Calculated properties

orthorhombic Ta₂Pd₃Se₈ (space group #55) by r2SCAN meta-GGA -> modulus of rigidity (G) 17 GPa, Young modulus 42 GPa
(110)-oriented α-tungsten disilicide surface by RPBE (remark: on (110), nearest to W) -> DFT-RPBE H₂ dissociation barrier starting from the gas-phase molecule 0.043 eV
Rb3PbF6 (space group P21/c) by HSE06 hybrid DFT (remark: the magnetic order is undecided) -> largest atomic magnetic moment 0.19 μB, magnetization 0.00 T, FM stabilisation energy against the most favourable competing order 0.0 meV per magnetic atom
SrBrCl (space group F-43m) by r2SCAN meta-GGA -> net spin moment 0.00 μ_B/atom
monoclinic InSbS₂ (space group #6) by r2SCAN+rVV10 -> density 4.82 g/cc, cohesion energy 3.43 eV per atom
CaYO2(O2) (space group Cm) by r2SCAN+rVV10 -> largest atomic magnetic moment 0.31 μB, magnetization 0.00 T, FM stabilisation energy against the most favourable competing order -2 meV per magnetic atom
PbPr2Se4 (space group I-42d), start: r²SCAN by GW (G0W0@r2SCAN) (remark: 4f levels left out) -> calculated electronic band gap 2.63 eV
(1̄21)-oriented triclinic ScTi₉N₉ surface (space group #2) by r2SCAN meta-GGA (remark: on (−121), O next to Sc, H to N) -> r²SCAN co-adsorption energy of adjacent H₂O fragments -0.68 eV
(110)-oriented monoclinic KLuGe₂O₆ surface (space group #15) by r2SCAN+rVV10 -> γ_surf 1.06 J/m2
(110)-oriented cubic Ru₂TiSi surface (space group #225) by r2SCAN meta-GGA -> γ_surf 2.70 J/m2
rhombohedral Sc₂MgC (space group #166), no spin by r2SCAN meta-GGA -> E_f -0.44 eV per atom
orthorhombic Mn₃Pt₅ (space group #65), neutral Mn monovacancy by r2SCAN meta-GGA -> change in total cell magnetization due to one vacancy 5.07 μB
(111)-oriented monoclinic AgRuTe₄ surface (space group #10) by r2SCAN meta-GGA -> γ_surf 0.33 J/m2
monoclinic LuIn₇Se₂₀ (space group #8) by r2SCAN+rVV10 -> volume 27.8 Å³/atom
tetragonal ThFeAsN (space group #129), Mg in an interstitial position by r2SCAN meta-GGA -> change in total magnetization of the cell upon insertion of one Mg atom 2 μB
monoclinic MoP₂O₇ (space group #5), neutral Mo monovacancy, Mo-rich by r2SCAN+U -> formation energy 10.24 eV
orthorhombic PuAl₄ (space group #74) by r2SCAN meta-GGA -> net spin moment 0.00 μ_B/atom
orthorhombic MgAl₂SnN₄ (space group #31) by NEVPT2 -> Co²⁺ ⁴A_2 → ⁴T_1(F) transition energy 0.871 eV, d–d excitation energy to the ⁴T_1(P) state of Co(II) 2.38 eV
orthorhombic Ti₃Nb₂B₆ (space group #65), temperature: 1600 by PET-MAD -> max(αa, αb, αc) − min(αa, αb, αc) for 300–1600 K (MD, universal ML potential) 0.5 10⁻⁶/K
orthorhombic ZnP (space group #61) by r2SCAN+rVV10 -> Wulff shape elongation 1.068, flatness of the minimum-surface-energy crystal shape 1.09, fractional area of the dominant set of symmetry-equivalent faces on the Wulff polyhedron 63 %, weighted surface energy γ̄ (Wulff shape) 0.87 J/m2, formation energy of a 5 nm nanoparticle -0.130 eV per atom, sphericity Ψ of the equilibrium particle shape 0.93
RhCuGa2 (space group Fm-3m), (110) surface by RPBE -> Ead of N using RPBE 1.10 eV
MgIn2SnN4 (space group I-42m) by the study of doping limits (r2SCAN, against HSE06's band edges) -> E_CBM − E_pin for n-type doping -0.98 eV, p-type Fermi level limit above Ev 1.37 eV, larger of the doping-limit offsets EC − E_lim(n) and E_lim(p) − EV 1.37 eV
CaCu5-type YCu5 (space group P6/mmm) by r2SCAN meta-GGA -> E_f -0.20 eV per atom
orthorhombic potassium sodium hexafluorosilicate (KNaSiF₆) (space group #62) by HSE06 hybrid DFT -> calculated minimum direct band gap 9.77 eV